First-principles data

compound  space group  case  functional  D(E) averaged from about 0.4 eV below to about 0.4 eV above EF [states/eV per atom]
La8Pt2Ru3  P-1, no. 2  -  EV93  0.718
Mo2Se8TaW  Imm2, no. 44  indium atom occupying a molybdenum lattice site, 1 in 4  HSE06+D3(BJ)  0.412